DFT results

1. amorphous InGaZnO4, Zn atom (neighbours O at 2.03, 2.04, 2.07 and 2.22 Å; H at 1.71 Å; nearest metal Zn at 3.08 Å; 1.71 Å from the defect) at interstitial H (charge -1; as H on metal; nearest metals Zn at 1.7 Å, In at 1.9 Å, Zn at 2.6 Å, Zn at 3.4 Å and Ga at 3.4 Å): r²SCAN (remark: not checked against measurements; a learned potential made the glass; usually not the lowest form at this charge; without the cell's charged background, about 0.2 eV higher per unit of positive charge; with the core hole its sign may differ) initial-state Zn 1s binding-energy shift (relative to its element's mean in the defect-free film) 0.39 eV, initial-state Zn 1s binding-energy shift (relative to the same atom without the defect) 0.42 eV